TiVZn2 (P4/mmm)
functional: r2SCAN
3d orbital population per Ti atom (occupied states): 3.2
occupied Ti 3d band center relative to the Fermi level: -1.58 eV
3d orbital population per V atom (occupied states): 4.1
occupied V 3d band center relative to the Fermi level: -1.68 eV
3d orbital population per Zn atom (occupied states): 9.9
occupied Zn 3d band center relative to the Fermi level: -7.39 eV